Calculated properties

alpha-quartz SiO2 in P3221, Hf on Si's site next to Sn on Si's site, charge +1, spin 1/2, about C1 symmetry, nucleus: Si with 4 O at 1.61 to 1.62 Å, 4.74 Å from the atom with the most spin by r2SCAN on HSE06 geometries (remark: the isotropic part lacks core polarization) -> Si-29 contact hyperfine constant 0.74 MHz, anisotropic HF interaction constant b for ²⁹Si (defined by A∥ = a + 2b) -0.09 MHz
Al2O3 (amorphous, 7.2 surface OH per nm²), N atom (bonded to 2 C and Ta; one of 4 alike) of intact adsorbed Ta(NMe2)5, 0.45 nm⁻² coverage by HSE06 ΔSCF on r2SCAN+rVV10 geometries (remark: not checked against measurements; one small patch, and a learned potential made the glass; the surface is metastable, as it has a lower form; partly dissociated, with a bond stretched by over 18%; at best metastable, as a reacted form is lower; a bond of the surface opens) -> shift of the N 1s binding energy relative to N bonded to 2 C and Ta in gaseous Ta(NMe2)5, mean over 5 alike atoms -0.51 eV
Cu (copper) in No. 225, ordered Os-for-Cu substitution (1 per 16 Cu sites), Cu15Os, neutral, Im-3m symmetry by DFT (r2SCAN) -> mean a-axis lattice parameter in terms of the host cell 3.597 Å
ScAl in No. 221, Ir-on-Sc substitution (IrSc) by optB86b-vdW on r2SCAN geometries (remark: not checked against measurements; may not be converged with the cell's size) -> solution energy of Ir relative to bulk Ir and bulk Sc -0.07 eV
ordered GeSe0.75S0.25 in No. 2, Co-on-Ge substitution (CoGe), ordered alloy, host site 2i (neighbors: 1 × S, 2 × Se, ⟨d⟩ = 2.53 Å) by DD-RSH-CAM (remark: this charge state isn't settled) -> closest cobalt–sulfur distance, charge state 0 2.38 Å, Δr(Co) from the lattice site, q = 0 0.60 Å, closest cobalt–sulfur distance, charge state -1 2.44 Å, Δr(Co) from the lattice site, q = -1 0.48 Å, closest cobalt–sulfur distance, charge state -2 2.44 Å, Δr(Co) from the lattice site, q = -2 0.37 Å
amorphous gallium zinc oxide (5:1 Ga:Zn) with one O replaced by N, averaged over sites, EF = CBM, ½N2 and ½O2 references by DFT (r2SCAN) (remark: a learned potential made the glass; not checked against measurements, and a related check on crystals missed; a single hole may be bound too weakly) -> energy required to form the defect in charge state 0 4.56 eV
Ni(CH2CHCH2)Cp adsorbed on Ni/Si-terminated NiSi(111) precovered with 2.6 H per nm², supercell area of 1.16 nm² by r2SCAN+rVV10//rev-vdW-DF2 (remark: the same calculation in rev-vdW-DF2 missed its lab check on clean surfaces) -> energy of formation relative to gaseous CpNi(C3H5) -1.34 eV, ΔE_ads relative to the clean surface (positive = weaker adsorption) 0.81 eV
a shorted capacitor of polar (Pca21) Hf0.5Zr0.5O2 (111) between Pt(111) electrodes, 6 cation planes thick, ordered alloy, fcc Pt strained to fit the film, abrupt single-domain model, polarization counted from cubic fluorite, with Al in place of all the outermost cations and 1/2 O removed for each outermost cation at its top interface by r2SCAN+rVV10 (remark: not checked against measurements; an electrode reconstructed) -> Δ[(φn,top + φn,bottom)/2] between polarization states (up − down) 0.30 eV, top-contact voltage for zero energy difference between opposite polarizations, to linear order -0.20 V
outward migration of N at the tetragonal MoSi2(110) surface with mixed Mo/Si termination, 5.6 nitrogen adatoms per square nanometer (3 per cell), all left on the surface but the most weakly bound, which reaches its best buried site no deeper than 2.15 Å from its best site 2.15 to 4.3 Å down by RPBE on rescaled rev-vdW-DF2 geometries (remark: not checked against measurements) -> effective barrier for the overall process, ZPE not included 0.58 eV
MoP (molybdenum phosphide) in No. 187, vacancy-mediated W diffusion, replacing molybdenum, with a molybdenum-site vacancy as its partner by PBEsol on r2SCAN geometries (remark: the same calculation in r2SCAN missed its lab check; a structure wasn't relaxed in its final electronic state) -> diffusion activation energy at constant vacancy concentration 4.38 eV
reaction Rh(cod)(Cp)* + O* → Rh(cyclo[CCHCHCHCH])(cod)* + OH* on Rh(211) precovered with 7.9 O per nm², 1.78 nm² cell, cod: 1,5-cyclooctadiene by optB88-vdW//rev-vdW-DF2 (remark: the same calculation in rev-vdW-DF2 missed its lab check on clean surfaces' barriers; the surface itself rearranges; the layer rearranges into a higher form than its reference, and a lower one may exist; an adsorbate's ring lies on the surface, and has nearly left its metal) -> Ea relative to separately adsorbed reactants 0.91 eV
Ag solute at the (11-23)[1-100] symmetrical tilt grain boundary in hcp Ru, Ru substitutional site, 2.0 Å off the boundary plane, 1 solute/0.83 nm² by DFT (r2SCAN) (remark: this method missed its lab check) -> dopant or impurity segregation energy, bulk Ru substitutional site as zero (negative if trapped) -0.37 eV